Computed values

When the (100) surface of YZrGe (P4/nmm) (12.4 Å film) is calculated with r2SCAN meta-GGA, the mean distance to the nearest neighbour is 2.900 Å, the distance between the film's outermost nuclei is 10.52 Å and the shortest distance between two atoms is 2.793 Å.
We ran HLE17 on the (001) surface of HfS2 (Fd-3m) (5.1 Å film) and found that its ionization energy is 7.36 eV.
When orthorhombic La6In2GaGe (F222, no. 22) is calculated with PET-MAD-S 1.6 (machine-learned potential) (remark: doubtful: the cell and its end members may not have kept one structure), the energy of mixing from La3InGa and La3InGe in the Fmmm structure is 1.86 meV/atom.
When trigonal YbZn2As2 (P-3m1, no. 164) is calculated with HISS (remark: doubtful), the calculated band gap is 0.93 eV.
When oxygen replacing fluorine in tetragonal K2PdF4 (P4/mmm, no. 123) (site fraction 1/16) is calculated with HSE06 hybrid DFT, the lattice constant a is 6.191 Å, the lattice constant c is 3.509 Å, the mean distance from the doped site to its nearest neighbour is 1.826 Å and the change in volume per atom is 0.612 %.
When Ag2AsSe3 (Imm2) is calculated with DFT (PBEsol), the formation energy is -0.03 eV/atom.
When the (010) surface of Ba5Ca (Amm2) (4.3 Å film) is calculated with DFT (PBEsol) (remark: doubtful: the cells may differ in a second way, such as a distortion that only some of them made, so their differences needn't come from the stated change), the surface energy is 0.41 J/m2.
We ran DFT-LDA on tungsten replacing palladium (site 2 of 2) in TiAl3-type Pd3In (site fraction 1/24) (remark: doubtful: it includes the strain energy of another functional's geometry) and found that its substitution energy is 2.03 eV.